First-principles data

According to PBEsol on HSE06 geometries, Fe replacing In in cubic InP (space group F-43m) (charge -1, spin 2, about D2d symmetry, nucleus: In with 4 P at 2.56 Å, 8.34 Å from the atom with the most spin, mean of 8 alike) (remark: a mean over unlike nuclei or directions; another electronic state than HSE06's; the isotropic part lacks core polarization) has an isotropic ¹¹⁵In hyperfine coupling a of 3.72 MHz and an axial ¹¹⁵In hyperfine coupling b (A∥ = a + 2b) of 0.21 MHz.

At the DD-RSH-CAM level, Li on In's site in In3AlAs4 (space group P-43m) (an ordered alloy) shows a highest stable charge of 0.00 e and a lowest stable charge of -2 e.

At the RPBE molecular dynamics level, one impact of a neutral 25 eV Ar atom on Si(100)-(2×1), with one H on each dimer atom, after adding 2.5 HCl per nm² (at normal incidence, lateral offsets 0.89 Å from H (0.8 Å down from the top) and 0.40 Å from Si (2.1 Å down from the top), surface at 0 K) (remark: not checked against measurements; one trajectory, not a mean) shows a kinetic energy of the reflected Ar of 1.48 eV and a share of its energy that the reflected Ar keeps of 5.9 %.

At the PBEsol on rescaled r2SCAN geometries level, brittle cleavage parallel to the (100) crystallographic plane of cubic Ge (space group Fd-3m) (split where the atomic layer spacing is 1.42 Å) (remark: not checked against measurements; may be of another magnetic state) shows a relaxed work of separation (both faces together, in the 1×1 cell) of 3.01 J/m², a rigid work of separation (both faces together, unrelaxed) of 3.25 J/m² and a peak traction (in rigid separation, estimated at r2SCAN's peak opening) of 21.2 GPa.

At the PBE0-D3(BJ)/SMD//B3LYP-D4 level, Si–O bond cleavage in SiF3-OSiH3 (a cluster model of SiO2) by HF2⁻ in aqueous solution (4 extra explicit H2O, [etchant] = 1 M, associative pathway) (remark: this method missed its lab check) shows a Gibbs energy of the product complex relative to the separated reactants (25 °C) of -35.4 kJ/mol.

According to r2SCAN molecular dynamics, a primary N recoil in hexagonal GaN (space group P6_3mc) (hexagonal wurtzite lattice, struck atom bound to 4 gallium atoms, cell of 192 atoms at 0 K, knocked away from one of them at roughly 3° to the bond line, 68° from heading straight for a bonded atom and 107° from the hexagonal axis, initial line of flight missing the nitrogen atom 4.3 Å ahead by 1.4 Å, a single recoil of 17.2 eV) has a time of the highest potential energy of 64.4 fs, a distance of the struck atom from its site (at the highest potential energy) of 4.49 Å, a closest Ga-Ga approach in the cell of 2.79 Å, a closest Ga-N approach in the cell of 1.63 Å and a closest N-N approach in the cell of 1.19 Å.

At the rev-vdW-DF2 level, an ordered monolayer of the phosphonic acid C11H23O3P (R-PO(OH)2 → RPO3H* + H*, R = undec-10-enyl, H* on a surface anion) on pristine (110) surface of rutile SnO2 (2-molecule cell, 4.66 molecules/nm²) (remark: this kind of calculation missed its lab check; sensitive to the slab's thickness; not every molecule is bonded to the surface; protons moved, so the layer isn't quite the equation's product) shows a monolayer thickness (from the uncoated surface's top atom to the molecules', not counting H) of 13.8 Å.

At the r²SCAN level, an added carbon atom in amorphous Ti35Si22N43 (single cell, highest saddle of the easiest percolating path, neighbours Si 1.87, Ti 1.97, Ti 1.98 Å, no ZPE) (remark: not checked against measurements; a site's energy may be too low, if the glass itself settled; a cell of the glass isn't fully settled; the settled glass's own saddles weren't calculated, which makes the barrier unsure; a most stable site has a host atom moved to another place, and a lower one may have been missed; for H in metallic glasses such barriers are mostly above the measured ones; a learned potential made the glass) shows an activation energy of diffusion of 2.14 eV.